DFT results

Q: What does rev-vdW-DF2 give for CHOH adsorbed on Mo(321) precovered with 5.4 I per nm² (1.11 nm² cell) (remark: this method missed its lab check on clean surfaces)?
A: The formation energy (against CH4(g), H2O(g) and H2(g)) is 1.75 eV and the change in adsorption energy from the clean surface (positive if weaker) is 0.84 eV.

Q: What does r2SCAN meta-GGA give for O-vacancy defect near the interface between SiO2 and Si(111) (in a-SiO2 0.6 Å from interface 1, at a site bound to 2 Si, Fermi energy at the Si valence-band edge, against the isolated O2 molecule) (remark: one site in one model; not checked against measurements)?
A: The formation energy (charge +1) is 6.28 eV and the formation energy (charge 0) is 5.13 eV.

Q: What does DD-PBE0 give for one added water molecule (whole or as two hydroxyls) in amorphous In-Ga-Zn oxide (In:Ga:Zn = 2:1:2) (mean over sites beside voids, Fermi level at the conduction band minimum, against water vapour) (remark: a learned potential made the glass; not checked against measurements, and a related check on crystals missed; without dispersion)?
A: The formation energy (charge 0, as two hydroxyls) is -0.79 eV.

Task: estimate the r2SCAN+rVV10 result for an O vacancy near the a-Al2O3/SnO(001) interface (2.8 Å into the SnO from interface 2, at a site bonded to 4 Sn, Fermi level at the VBM of SnO, against O2 molecules) (remark: one site in one model; not checked against measurements).
Answer: formation energy (charge +1) 4.57 eV and formation energy (charge 0) 4.38 eV

Task: estimate the RPBE//rev-vdW-DF2 result for CH3N(CH3)CH2CH2N(CH2)CH2 adsorbed on the Co/Si termination of CoSi2(110) (remark: the same calculation in rev-vdW-DF2 missed its lab check).
Answer: formation energy (against CH4(g), NH3(g) and H2(g)) 8.15 eV

Q: What does RPBE//rev-vdW-DF2 give for Al(CH3)2Cl2 on the (001) face of Al/Cu-terminated η2-CuAl in the b < c < a setting (remark: the same calculation in rev-vdW-DF2 missed its lab check; some starts fell apart, so it may be short-lived)?
A: The formation energy (against Al(s), CH4(g), HCl(g) and H2(g)) is -1.90 eV.

Q: What does r2SCAN+rVV10//rev-vdW-DF2 give for the cyclic adsorbate cyclo[C(CH2CO)CHCHCHCH] on an Ir(100) slab (remark: the same calculation in rev-vdW-DF2 missed its lab check)?
A: The formation energy (against H2O(g), CH4(g) and H2(g)) is 5.64 eV.

Q: What does HISS give for H interstitial in amorphous In-Si-O (In:Si = 14:1) (averaged over sites, EF = CBM, ½H2 reference) (remark: a learned potential made the glass; not checked against measurements)?
A: The formation energy (charge +1) is -0.93 eV and the formation energy (charge -1, counting only the hydride at -1) is 1.19 eV.

Task: estimate the rev-vdW-DF2 result for Al(CH3)3Cl adsorbed on the (100) facet of NiAl with Al as the terminating layer (remark: this method missed its lab check; a bond is so stretched that an adsorbate may be little more than its pieces; some starts fell apart, so it may be short-lived).
Answer: formation energy (against Al(s), CH4(g), HCl(g) and H2(g)) -1.30 eV

Q: What does DD-PBE0 give for O interstitial in amorphous Ga-Zn-O (Ga:Zn = 1:2) (where the defect of charge 0 is a peroxide species, first O coordinated to Ga at 1.86 Å and Zn at 2.09 Å, second to Zn at 1.91 and 2.12 Å, EF at the bottom of the conduction band, with respect to 1/2 O2) (remark: a learned potential made the glass; not checked against measurements, and a related check on crystals missed; one site in one model)?
A: The formation energy (charge 0) is 1.22 eV and the formation energy (charge -2) is -2.51 eV.

Q: What does optB88-vdW//rev-vdW-DF2 give for CH2CHCH2 adsorbed on Si-terminated NiSi2(111) precovered with 5.2 CH3 per nm² (1.15 nm² cell) (remark: the same calculation in rev-vdW-DF2 missed its lab check on clean surfaces)?
A: The formation energy (against CH4(g) and H2(g)) is 2.52 eV and the change in adsorption energy from the clean surface (positive if weaker) is 0.39 eV.

Task: estimate the HSE06 hybrid DFT result for interstitial oxygen close to the interface of SiO2 with the (11-20) face of 4H-SiC (7.4 Å into the 4H-SiC from interface 2, bonded to 1 C + 2 Si at charge +2, bonded to 4 Si at charge -2, Fermi level at the VBM of 4H-SiC, against O2 molecules) (remark: one site in one model; not checked against measurements).
Answer: formation energy (charge +2) 1.06 eV, formation energy (charge +1) 0.77 eV, formation energy (charge 0) 1.03 eV and formation energy (charge -1) 4.54 eV

Q: What does HSE06 hybrid DFT give for interstitial F in amorphous Ga-Zn oxide (Ga:Zn = 2:1) (at a site where it rests at charge -1 as a fluoride ion, with F bonded to Ga at 1.89 Å, Zn at 2.16 Å, Fermi level at the conduction band minimum, against ½F2) (remark: a learned potential made the glass; not checked against measurements; one site in one model)?
A: The formation energy (charge -1) is -3.29 eV.

Q: What does RPBE//rev-vdW-DF2 give for CH2OH adsorbed on the Ru(0001) surface precovered with 5.9 × 10^14 C2H5/cm² (1.02 nm² of surface per periodic cell) (remark: the same calculation in rev-vdW-DF2 missed its lab check on clean surfaces)?
A: The formation energy (against CH4(g), H2O(g) and H2(g)) is 2.79 eV and the change in adsorption energy from the clean surface (positive if weaker) is 1.08 eV.

Task: estimate the r2SCAN+rVV10//rev-vdW-DF2 result for Hf(NH2)Cp2Cl2 adsorbed on Hf/N-terminated HfN(100) (remark: the same calculation in rev-vdW-DF2 missed its lab check; an adsorbate's ring lies on the surface, and has nearly left its metal).
Answer: formation energy (against Hf(s), CH4(g), HCl(g), NH3(g) and H2(g)) 3.21 eV

Q: What does rev-vdW-DF2 give for HCO adsorbed on the Rh(211) surface precovered with 9.4 × 10^14 CO/cm² (1.07 nm² of surface per periodic cell) (remark: this method missed its lab check on clean surfaces)?
A: The formation energy (against CH4(g), H2O(g) and H2(g)) is 1.67 eV and the change in adsorption energy from the clean surface (positive if weaker) is 0.67 eV.

Task: estimate the r2SCAN+rVV10//rev-vdW-DF2 result for SiH3SiH2SiH2 adsorbed on Si-terminated MnP-type RhSi(011) (axes b < a < c) precovered with 4.4 CH2CHCH2 per nm² (1.58 nm² of surface per periodic cell) (remark: the same calculation in rev-vdW-DF2 missed its lab check on clean surfaces; a bond is so stretched that an adsorbate may be little more than its pieces; the layer rearranges into a higher form than its reference, and a lower one may exist).
Answer: formation energy (against SiH4(g) and H2(g)) -1.47 eV and change in adsorption energy from the clean surface (positive if weaker) 0.56 eV

Q: What does HISS give for interstitial O near the interfaces of Hf0.5Zr0.5O2 over SiO2 on Si(001) (3.2 Å into the amorphous Hf0.5Zr0.5O2 from interface 3, the second interface of SiO2 with Hf0.5Zr0.5O2, bonded to 1 Hf + 2 Zr at charge -2, Fermi level at the VBM of Si, against O2 molecules) (remark: one site in one model; not converged with the cell's size; not checked against measurements)?
A: The formation energy (charge -2) is -2.43 eV.

Q: What does r2SCAN+rVV10//rev-vdW-DF2 give for adsorbed PFO on Pt(111) (remark: the same calculation in rev-vdW-DF2 missed its lab check)?
A: The formation energy (against H2O(g), PH3(g), HF(g) and H2(g)) is -2.80 eV.

Task: estimate the rev-vdW-DF2 result for CH3CCHNCH3 adsorbed on the Al/Cu-terminated (101) surface of θ-CuAl2 (remark: this method missed its lab check; the surface itself rearranges).
Answer: formation energy (against CH4(g), NH3(g) and H2(g)) 3.50 eV

Q: What does RPBE//rev-vdW-DF2 give for SiH2CH3 adsorbed on Ni/Si-terminated NiSi(111) precovered with 1.3 iPr-amd per nm² (1.54 nm² cell, iPr-amd: N,N'-diisopropylacetamidinate) (remark: the same calculation in rev-vdW-DF2 missed its lab check on clean surfaces)?
A: The formation energy (against CH4(g), SiH4(g) and H2(g)) is 0.42 eV.

Q: What does r2SCAN+rVV10//rev-vdW-DF2 give for the SiH2CH3 adsorbate on the CoSi(100) slab with mixed Co–Si termination and a pre-existing Co adlayer of 20.5 atoms/nm² (1.17 nm² of surface per periodic cell) (remark: the same calculation in rev-vdW-DF2 missed its lab check on clean surfaces; the energy of spin polarization is rev-vdW-DF2's; an adsorbed state may be short-lived; the slab's lower magnetic state isn't used)?
A: The formation energy (against CH4(g), SiH4(g) and H2(g)) is -2.52 eV.

Q: What does HSE06+D3(BJ) give for a near-interfacial H_i defect in the a-SiO2/single-layer MoS2 heterostructure (0.4 Å into the monolayer MoS2 from interface 1, bonded to 1 O at charge +1, bonded to 1 S at charge -1, Fermi level at the VBM of monolayer MoS2, against H2 molecules) (remark: one site in one model; its depth differs with its charge; not checked against measurements)?
A: The formation energy (charge +1) is -0.06 eV.

Task: estimate the rev-vdW-DF2 result for SiH3SiHSiH3 adsorbed on Sc/Si-terminated ScSi(010) (axes c < a < b) (remark: this method missed its lab check).
Answer: formation energy (against SiH4(g) and H2(g)) -1.85 eV